First-principles data

transition-state theory on optB88-vdW//r2SCAN+rVV10 (no better than guessing on published processes) run on TiN(111), with a full layer of F in the places of the next N versus methylated amorphous SiO2 (a model of SiOCH), with 2.8 Si-CH3 and 1.4 OH per nm², initial uptake of tricarbonyl(2,3-dimethylbutadiene)ruthenium with no inhibitor, precursor at 10 Pa (remark: r2SCAN+rVV10 missed its lab check on sticking probabilities; first steps on ideal surfaces, not a film's selectivity; one patch of a glass that a learned potential made; the slab may have a lower form; this approach missed its lab check on selectivity; uptake on F-covered TiN may be too high; uptake on SiOCH may be too low) finished: log10 of the uptake rate on F-covered TiN over that on SiOCH (150 °C) = -5.5